Q: What does DFT-PBEsol give for an isolated sheet of Mo2SSe3 (εxx = +3%, other strain components zero, x ∥ shortest lattice vector) (remark: doubtful)?
A: The electron affinity is 3.95 eV.

Task: estimate the DFT (LDA) result for B2 cobalt monoaluminide [Pm-3m].
Answer: density of states within about 0.2 eV of the Fermi level 0.392 states/eV per atom, Drude plasma energy (mean over directions) 4.201 eV and resistivity times mean free path, ρλ (mean over directions) 16.14 10⁻¹⁶ Ω m²

Q: What does DFT-PBEsol give for NaSr2SiI [P4mm] (+2% [001] uniaxial strain, lateral dimensions fixed)?
A: The lowest optical phonon at the zone centre (negative if imaginary) is 43.45 cm⁻¹.

Task: estimate the DFT-PBEsol result for SnSi2O6 [C222] (same cell size and shape as Si2GeO6).
Answer: mean distance to the nearest neighbour 1.634 Å and mean distance from the Sn site to its 4 nearest neighbours 1.918 Å

Q: What does CHGNet 0.3.0 (machine-learned potential) give for MgZnCd2O4 [Cmc21] (biaxial ε∥ = -2.4%, (010) plane)?
A: The volume is 14.2 Å³/atom.

Q: What does PET-MAD-S 1.6 (machine-learned potential) give for Ag2TaNbO6 [R3]?
A: The volume is 12.1 Å³/atom.

Q: What does DFT (LDA) give for MgAu3 [Pm-3m] (remark: doubtful)?
A: The mean Fermi velocity is 10.18 10⁵ m/s.

Task: estimate the DFT-PBE result for CdHg2Zn2S5 [Imm2].
Answer: theoretical band gap 0.55 eV